Crystal	Symmetry	Case	Functional	Remark	Isotropic hyperfine coupling constant of ¹⁷⁷Hf [MHz]	Dipolar ¹⁷⁷Hf hyperfine coupling constant T (A∥ = a_iso + 2T) [MHz]
β-Si₃N₄	-	C_{Si}-Hf_{Si} complex, charge +1, spin 1/2, about C1 symmetry, nucleus: Hf with 5 N at 1.99 to 2.78 Å, part of the defect, 3.22 Å from the atom with the most spin	DD-PBE0 on HSE06 geometries	the isotropic part lacks core polarization	-6.16	-0.42
ferroelectric orthorhombic HfO₂	-	F_{O}-N_{O} complex, charge +1, spin 1/2, on the O site with 3 Hf at a mean 2.10 Å and the O site with 3 Hf at a mean 2.10 Å, about C1 symmetry, nucleus: Hf with 5 O at 2.03 to 2.20 Å, 1 N at 2.16 Å and 1 F at 2.34 Å, 2.16 Å from the atom with the most spin	HSE06	the electron may be partly the host's own; the isotropic part lacks core polarization	-17.0	-0.76
HfZrO₄	Pc, No. 7	Al_{Hf}-Hᵢ complex, polar orthorhombic phase, Hf and Zr in alternate (001) planes, charge -1, spin 1/2, about C1 symmetry, nucleus: Hf with 7 O at 2.06 to 2.34 Å, 3.28 Å from the atom with the most spin	PBEsol on HSE06 geometries	hardly checked against measurements for such a metal; this charge is never the stable one; the isotropic part lacks core polarization	-4.99	2.26
HfSiO4	I41/amd	B on Si's site next to P on Si's site, charge +1, spin 1/2, about Cs symmetry, nucleus: Hf with 8 O at 2.09 to 2.36 Å, 2.36 Å from the atom with the most spin	HSE06	the isotropic part lacks core polarization	-10.6	-0.51